With DD-r²SCAN, we obtain for Nb on Si's site in zinc-blende SiGe [F-43m] (an ordered alloy, in its lowest form at each charge) (remark: not checked against measurements) a P_min (q = 0), lowest principal value of the elastic dipole tensor P_ij (P > 0 for expansion) of 5.1 eV, a middle principal value of the elastic dipole tensor P_ij at q = 0 (positive = expands the crystal) of 5.1 eV and a P_1 in the 0 charge state (elastic dipole principal values ordered P_1 ≥ P_2 ≥ P_3, positive for dilatation of the crystal) of 7.7 eV.

Calculations on a defect pair of an O vacancy defect and the H interstitial in cuprite (cuprous oxide) (in its lowest form at each charge) with DD-r²SCAN (remark: not checked against measurements) yield a lowest of the three principal elastic dipole components, charge -1, Fermi level pinned to the VBM (positive = lattice dilation) of -14.7 eV, a P_2 (principal elastic dipole components ordered P_1 ≤ P_2 ≤ P_3, positive = expansive), q = -1, E_F = E_VBM of -12.9 eV and a maximum eigenvalue of the elastic dipole tensor P_ij for q = -1 and E_F = E_VBM (positive = expansive) of -12.4 eV.